Calculations on rhombohedral Hf₂Ta₃C₅ (R3̄m) with GGA-PBE yield a lattice constant a of 3.211 Å, a lattice constant c of 39.34 Å, a density of 13.61 g/cm³, a mean distance to the nearest neighbour of 2.261 Å, a shortest distance from Ta to its first shell of neighbours of 2.245 Å and a longest distance from Ta to its first shell of neighbours of 2.254 Å.
Calculations on a sheet of ordered WS₁.₅Se₀.₅ with WC (remark: doubtful) yield an electron affinity of 3.92 eV.
With PET-MAD-S 1.6 (machine-learned potential), we obtain for a sheet of TaS₂ a lowest optical phonon at the zone centre (negative if imaginary) of 217.2 cm⁻¹.
Calculations on monoclinic ordered Sn₀.₅Ge₀.₅S₀.₂₅Se₁.₇₅ (Cm) (+3% uniaxial strain along [001]) with PBE+D3(BJ) yield a longest distance from Sn to its first shell of neighbours of 2.740 Å and a mean transverse strain of -1.101 %.